According to HISS, MgMnW2O8 [P-1] (2 + 2 superlattice) (remark: not the ground state) has a magnetization M of 0.42 μ_B/atom.

At the r²SCAN level, Y₂SnGe [Amm2] (superlattice with 3/3 periodicity) shows an electronic density of states near the Fermi level (within about 0.4 eV) of 0.494 states/eV per atom.

According to optPBE-vdW, Ba2H2O2BrCl [P3m1] (2 + 2 superlattice) (remark: doubtful) has a harmonic average of the effective mass of holes over crystal directions of 2.232 m₀.

At the N12-SX level, CdHgS2 [P4/mmm] (1 + 1 superlattice) shows a computed energy band gap of 0.00 eV.

At the Stillinger-Weber (force field) level, Zn2Cd2S2SeTe [P-4] (2 + 2 superlattice) shows a G_Hill of 33.15 GPa, a Hill-averaged Young's modulus of 85.17 GPa, a Poisson's ratio (Voigt–Reuss–Hill average) of 0.284, a speed of sound (longitudinal, polycrystalline) of 4.608 km s⁻¹, a transverse sound velocity v_t of the polycrystalline aggregate of 2.529 km s⁻¹ and a Debye characteristic temperature from elastic data of 286.8 K.

According to SevenNet-l3i5 (machine-learned potential), ZnCoPd₆ [P-6m2] (superlattice with 1/1 periodicity) has a Debye characteristic temperature from elastic data of 259.3 K.

At the r²SCAN level, Ti4GaCuZn6 [P2/m] (1 + 1 superlattice) shows a cell volume per atom of 14.7 Å3/atom.

At the HSE06 level, BaPt₂CuAgAu [Pma2] (superlattice with 2/2 periodicity) shows a computed energy band gap of 0.00 eV.